ZnSiO3 (Amm2)
functional: revTPSS
remark: doubtful
reciprocal of the direction-averaged inverse hole effective mass: 1.772 m₀

HfSrP2O8 (C2/m)
functional: DFT (PBEsol)
remark: doubtful
reciprocal of the direction-averaged inverse hole effective mass: 5.013 m₀

RbInC2O6 (R-3)
functional: HSE06 hybrid DFT
remark: doubtful
reciprocal of the direction-averaged inverse hole effective mass: 3.808 m₀

YLaO4 (Cm)
functional: r2SCAN meta-GGA
reciprocal of the direction-averaged inverse hole effective mass: 1.640 m₀

ordered NaAgBr1.5I0.5 (P4/mmm)
functional: r²SCAN+SOC
reciprocal of the direction-averaged inverse hole effective mass: 0.485 m₀

Rb2InBiBr4Cl2 (P1)
functional: r2SCAN meta-GGA
reciprocal of the direction-averaged inverse hole effective mass: 0.247 m₀
highest zone-center phonon frequency of the computed cell: 217.9 cm^-1
excess enthalpy over a mechanical mixture of R3 Rb2InBiCl6 and R3 Rb2InBiBr6: 0.489 meV atom⁻¹

LiAgGa2Te4 (I-4)
functional: r2SCAN meta-GGA
reciprocal of the direction-averaged inverse hole effective mass: 0.314 m₀

ordered NaBa0.75Sr0.25As (P-43m)
functional: r²SCAN+SOC
reciprocal of the direction-averaged inverse hole effective mass: 1.217 m₀
excess enthalpy over a mechanical mixture of F-43m NaSrAs and F-43m NaBaAs: 4.320 meV atom⁻¹

TaSr2NO3 (Cmcm)
functional: DFT-LDA
remark: doubtful
reciprocal of the direction-averaged inverse hole effective mass: 0.426 m₀

HgAg2O4 (I41/a)
functional: r2SCAN meta-GGA
remark: doubtful: two programs disagree under PBEsol
reciprocal of the direction-averaged inverse hole effective mass: 2.637 m₀

Pt2PbSrBa2O6 (Cm)
functional: HSE06 hybrid DFT
reciprocal of the direction-averaged inverse hole effective mass: 1.485 m₀
excess enthalpy over a mechanical mixture of C2/m BaSrPtO3 and C2/m BaPbPtO3: 1.647 meV atom⁻¹

ordered CuGaSe0.5Te1.5 (C2)
functional: PBEsol+D3(BJ)
remark: doubtful: the gap is so narrow that the bands may be inverted
reciprocal of the direction-averaged inverse hole effective mass: 0.085 m₀

Rb3K3Te2F2 (Fmmm)
functional: r2SCAN meta-GGA
reciprocal of the direction-averaged inverse hole effective mass: 0.709 m₀
highest zone-center phonon frequency of the computed cell: 237.1 cm^-1
excess enthalpy over a mechanical mixture of Pm-3m Rb3TeF and Pm-3m K3TeF: 9.004 meV atom⁻¹

Be4NaAs3 (R-3m)
functional: r²SCAN+rVV10
reciprocal of the direction-averaged inverse hole effective mass: 0.335 m₀

Ga2B2P3Sb (R3m)
functional: DFT (PBEsol)
reciprocal of the direction-averaged inverse hole effective mass: 0.236 m₀
G_Hill: 68.48 GPa
Young's modulus (Voigt–Reuss–Hill average): 167.3 GPa
stiffness matrix element C11: 193.7 GPa
stiffness matrix element C12: 51.73 GPa

ordered Mg0.75Cd0.25O (R-3m)
functional: PBEsol+D3(BJ)+U
remark: doubtful
reciprocal of the direction-averaged inverse hole effective mass: 0.947 m₀